Simulation summary

AlOs in Pm3̄m, point defect Iᵢ, I kicks out one Al and occupies its site, HI and H₂ partial pressures of 1 bar each, neglecting compound formation
functional: r2SCAN+rVV10 on rescaled r2SCAN geometries
remark: not checked against measurements; the lowest interstitial has a host atom off its site, which may take a high barrier to reach; the small cell strains the interstitial, raising its energy
log₁₀ c_eq (dissolved I atoms per host atom, T = 100 °C): -144.1
log₁₀ c_eq (dissolved I atoms per host atom, T = 400 °C): -82.1
log₁₀ c_eq (dissolved I atoms per host atom, T = 800 °C): -53.2